r²SCAN predicts that In2Ga2NSb3 in P3m1 (remark: without LO-TO splitting) has a highest Γ-point phonon frequency of 530 1/cm.
PBEsol predicts that Cd₂SSe in Pmc2₁ (remark: without LO-TO splitting) has a highest Γ-point phonon frequency of 274 1/cm.